ordered Sn₀.₂₅Si₀.₅Ge₀.₂₅ (Fmm2) | PBE | elastic Debye temperature θ_D 320.5 K
(010) PtPdGeSi surface (P2₁/m), 7.2 Å thick film | RPBE | vacuum work function 4.52 eV
FeCoPtNi (P2/m), substitutional Zn impurity at the Fe site, 25% Zn doping | r2SCAN+rVV10 | D(E) averaged from about 0.4 eV below to about 0.4 eV above E_F 0.737 states/eV per atom | spin polarization near E_F -60.12 % | net spin magnetic moment per cell 20.1 Bohr magnetons | largest local spin magnetic moment μ_spin 3.124 Bohr magnetons
(101̄1) hcp elemental iron surface (P6₃/mmc), 9.3 Å thick film | PBE (remark: doubtful) | D(E) averaged from about 0.2 eV below to about 0.2 eV above E_F 1.632 states/eV per atom